Simulation summary

one C atom on suspended 1H-WSe2 monolayer with a closest-spaced top–bottom pair of Se vacancies (at the TS for diffusion through the layer) was studied in r²SCAN+rVV10 (remark: bonds of the sheet break open), where its wavenumber of the guest's highest vibration in the harmonic approximation (sheet immobilised) equals 802 cm^-1, its harmonic vib. freq. of the guest (2nd highest, frozen host) equals 798 cm^-1 and its ν̃ of the 3rd highest guest mode (rigid sheet, harmonic, imaginary as negative) equals -262 cm^-1. The Hf primary knock-on atom (PKA) in HfO2 (monoclinic baddeleyite, a < b < c, β = 99°, bonded to 7 O, 192-atom supercell at 0 K, recoil along [0.39 -0.19 -1], 57° from pointing at a bonded neighbour, impact parameter 1.2 Å to the O atom 3.5 Å ahead, single trajectory at 42.8 eV recoil energy) was studied in PBEsol on r²SCAN geometries (remark: not checked against measurements; may be off, as a trajectory didn't conserve energy well), where its excess potential energy ΔE_pot over the pristine lattice at the trajectory's highest-energy snapshot equals 28.35 eV. A complex of a C-for-Si substitution and a C-for-Si substitution in quartz (O2Si) [P3_221, #154] (charge-state-specific ground-state geometry) was studied in HSE06 (remark: the supercell may bias an open shell's anisotropy; not checked against measurements), where its hydrostatic strain-induced shift in formation energy for charge state q = +1 at ΔV/V = -1.5%, with E_F at the valence band maximum equals -74 meV, its hydrostatic strain-induced shift in formation energy for charge state q = +1 at ΔV/V = +1.5%, with E_F at the valence band maximum equals 80 meV, its change in defect formation energy at -2% biaxial strain in the (001) plane for charge state +1, with the Fermi level at the VBM equals -263 meV, its change in defect formation energy at +2% biaxial strain in the (001) plane for charge state +1, with the Fermi level at the VBM equals 271 meV, its change in defect formation energy at -1% strain under uniaxial stress along [100] for charge state +1, most favorable orientation, Fermi level at the VBM equals -92 meV and its change in defect formation energy at +1% strain under uniaxial stress along [100] for charge state +1, most favorable orientation, Fermi level at the VBM equals 21 meV. Within CCSD(T)//ωB97X-D3(BJ), the gas-phase dissociative electron attachment e⁻ + IrCp(OH2) → Ir(OH2)⁻ (as loosely held pieces) + Cp (remark: not checked against measurements; a ground state's spin is unsure) is found to have a thermochemical onset at 0 K of 1.79 eV. Within r²SCAN, an O atom (bonded to 3 In and 1 Zn; 3.47 Å from the defect) at an O vacancy (charge +2; the missing O was bonded to 1 In and 2 Ga; nearest metals In at 1.9 Å, Ga at 2.2 Å, Ga at 2.7 Å, Ga at 3.4 Å and Ga at 3.5 Å) in amorphous In-Ga-Zn oxide (In:Ga:Zn = 3:2:1) (remark: such values missed their lab check; a learned potential made the glass; includes a lasting rearrangement of the glass) is found to have a C_Q (e²qQ/h) of ¹⁷O of 2.10 MHz and an asymmetry parameter of the nuclear quadrupole interaction of 0.43. Within PBEsol, layered hexagonal (held flat) AlN with O on 6.25% of the anion sites and compensating vacancies on 2.08% of the cation sites (clamped to the wurtzite phase's (0001) plane at -2% biaxial strain, Al47N45O3 cell) (remark: not checked against measurements) is found to have an a lattice parameter of 3.052 Å and a c-axis length of 4.502 Å. Within r²SCAN ΔSCF on r²SCAN+rVV10 geometries, an O atom (in C9H21O3Ti; bonded to C and Ti; one of 2 alike) of the adsorbed product of the step O-H* + Ti(OiPr)4 → O-Ti(OiPr)3* + iPrOH on hydroxylated monoclinic ZrO2(001), with 7.5 bridging OH per nm² (coverage 0.93 per nm²) (remark: not checked against measurements; the product may have lower forms) is found to have an O 1s XPS binding-energy shift w.r.t. O bonded to C and Ti in gas-phase Ti[OCH(CH3)2]4 of -0.51 eV, an initial-state part of the O 1s shift (relative to O bonded to C and Ti in gaseous Ti(OiPr)4) of 0.61 eV and a final-state (screening) part of the O 1s shift (relative to O bonded to C and Ti in gaseous Ti(OiPr)4) of -1.12 eV. A Bi-for-Ga substitution in monoclinic Ga2O3 (6-fold O-coordinated Ga site, mean distance 2.00 Å, total magnetic moment 1 μB for q = +1 and 0 μB for q = 0) was studied in HSE06 (remark: the host also self-traps holes; such energies were too low in their lab check), where its E_em for hole capture at q = 0 (vertical, if radiative) equals 1.14 eV and its E_opt (vertical), hole photoionization to the valence band from charge +1 equals 3.10 eV.